formula	symmetry	case	method	remark	surface energy [J m⁻²]
InCd<sub>3</sub>Au<sub>2</sub>(1 1 0)	Pmc2<sub>1</sub>	-	r²SCAN	-	0.7
D03-ordered triiron aluminide(1 0 0)	-	-	r²SCAN	-	2.2
pyrochlore Bi2Sn2O7	Fd-3m	(110) surface	r²SCAN	may be polar	1.2
PtSbSe(1 0 0)	P2<sub>1</sub>3	-	r²SCAN	-	0.4
ZnHgTeS(01-18)	R3m	-	r²SCAN	-	0.3
In<sub>3</sub>Mg<sub>5</sub>(0 1 2)	Fmmm	-	r2SCAN+rVV10	-	0.7
AgTe<sub>2</sub>(2 1 0)	Pa-3	-	r2SCAN+rVV10	-	0.4
Ag2HgSiSe4	I-42m	(105) surface	r2SCAN+rVV10	-	0.5
AlPd<sub>6</sub>V(3 3 1)	Fm-3m	-	r²SCAN	-	1.8
HfZrO4	P21	(102) surface	r²SCAN	-	1.5
In<sub>3</sub>CuSe<sub>5</sub>(0 0 1)	C222<sub>1</sub>	-	r²SCAN	-	0.4
CrScC<sub>2</sub>(0 1 2)	Pmmn	-	r²SCAN	-	2.1
Zn<sub>3</sub>HgTe<sub>4</sub>(2 3 0)	Pmn2<sub>1</sub>	-	r²SCAN	-	0.2
Fe6Si2B	P-62m	(11-20) surface	r²SCAN	-	2.4
La2In3Sn3	Pmmm	(011) surface	r²SCAN	-	0.8
SnBaI<sub>4</sub>(1 0 -1)	P2/c	-	r²SCAN	-	0.2
Zr10NiSnSb4	I422	(321) surface, no spin	r²SCAN	-	1.6
AlCo<sub>2</sub>Fe<sub>2</sub>(01-18)	R-3m	-	r²SCAN	-	2.6
In2HfS3	P21/m	(100) surface	r2SCAN+rVV10	-	0.3
InAuMg(11-21)	P-62m	-	r²SCAN	-	0.7
Ti2Co12P7	P-6	(10-10) surface	r²SCAN	-	2.0
Al<sub>2</sub>Co(3 3 1)	Fd-3m	treated as non-magnetic	r²SCAN	-	2.0
NiNaB<sub>3</sub>O<sub>7</sub>(2 2 1)	Cmme	treated as non-magnetic	r2SCAN+U	-	1.1
La3Al2	Imm2	(103) surface	r²SCAN	-	1.0
PdS2Cl6	P-1	(02-1) surface	r2SCAN+rVV10	-	0.2
RhScGe(2 0 1)	Pnma	-	r²SCAN	-	1.7
Bi<sub>2</sub>Hg(01-12)	P-3m1	-	r²SCAN	perhaps lowered by a distortion	0.3
Y<sub>3</sub>As<sub>2</sub>Te(10-12)	P-3m1	-	r²SCAN	-	0.7
CuCo<sub>2</sub>Ge<sub>2</sub>(1 0 2)	Pnma	-	r²SCAN	-	1.3
Co<sub>4</sub>YPr(3 1 1)	F-43m	-	r²SCAN	-	1.3
Ti6CSe2	C2/m	(310) surface	r²SCAN	-	1.4
Ga<sub>2</sub>Y(10-12)	P6/mmm	-	r²SCAN	-	1.4